First-principles data

| formula | space group | functional | energy of formation [eV per atom] | experiment |
|---|---|---|---|---|
| Nd4O4Se3 | Amm2 | HSE06+D3 | -2.99 | - |
| Sr2Ga | C2/m | optB86b-vdW | -0.29 | - |
| ThMnSi2 | Cmcm | r2SCAN | -0.63 | - |
| Y2Cu2Ge3 | Cmcm | r2SCAN | -0.68 | - |
| Rb3CuO2 | P21/c | r2SCAN+U | -1.18 | - |
| RbPd2Tl9 | P6/mmm | r2SCAN | -0.13 | - |
| CdPt3O6 | Cmmm | r2SCAN | -0.84 | - |
| In3AlP4 | P-43m | r2SCAN | -0.46 | - |
| Tl5Pb4 | I4/mmm | r2SCAN | -0.02 | - |
| Li2PbGeS4 | I-42m | r2SCAN+rVV10 | -0.96 | - |
| NaRh6As4 | P-6m2 | r2SCAN | -0.57 | - |
| Pt2AuZn | P4/mmm | r2SCAN | -0.30 | - |
| Y2AsSe | R-3m | r2SCAN | -1.98 | - |
| LiBa4Ag3 | Pmm2 | r2SCAN+rVV10 | -0.16 | - |
| LiHf3H8 | Pm-3m | r2SCAN | -0.53 | - |
| Y4ThAs5 | Immm | r2SCAN | -1.79 | - |
| Cu2Ga2Te3S | Fmm2 | r2SCAN+rVV10 | -0.38 | - |
| Sb2P3Te9 | P21/c | r2SCAN+rVV10 | 0.05 | - |
| GaNb4Se8 | F-43m | r2SCAN | -0.97 | - |
| Cu2Sb (dicopper antimonide) | P4/nmm | r2SCAN+rVV10 | 0.02 | formation enthalpy = -12.6 kJ/mol (γ) |
| SrRhBe | P4/nmm | vdW-DF3-opt2 | -0.39 | - |
| Ta2NbMoTe8 | Pm | vdW-DF3-opt2 | -0.34 | - |
| MgMo2O4 | I-4m2 | r2SCAN | -2.10 | - |
| TmB2C2 | P4/mbm | r2SCAN | -0.53 | - |
| Sr3CrN3 | P63/m | r2SCAN | -0.98 | - |
| Sc6Ni2In | Immm | r2SCAN | -0.39 | - |
| Cu3TaTe2S2 | Cmm2 | HSE06 | -0.58 | - |
| Li2ZnSnTe4 | I-42m | HSE06 | -0.67 | - |
| CsTiVF6 | Imma | r2SCAN+U | -3.38 | - |
| LuNi5 | P6/mmm | r2SCAN | -0.30 | - |
| Zn3Te2Se | Cc | r2SCAN+rVV10 | -0.62 | - |
| CaHfNi2 | Fm-3m | r2SCAN | -0.05 | - |